Computed values

r²SCAN gives cubic BaZrO3 in Pm-3m a lowest zone-center optical phonon frequency (negative if imaginary) of 104.5 cm^-1.
PBE gives CdSb in Pbca (-1% biaxial strain in the (010) plane) an a-axis length of 6.531 angstrom, a b of 8.484 angstrom, a cell length c of 8.633 angstrom, a ρ_calc of 6.503 g/cm3, a ⟨dNN⟩ of 2.850 angstrom and a shortest Sb–X distance (X in the first shell) of 2.850 angstrom. As measured, CdSb (Pbca) has a = 6.47 Å (300 K, on the paper's own axes). As measured, unstrained CdSb (Pbca) has a density of 6.92 g/cm³ (300 K).
PBEsol predicts that rock-salt HfN (remark: without LO-TO splitting) has a maximum zone-center phonon frequency (no LO-TO splitting) of 512 cm^-1.
r²SCAN predicts that FeCo4Ni in P3m1, #156 (+1% biaxial strain in the (0001) plane) has a net magnetization of 1.7 μB/atom.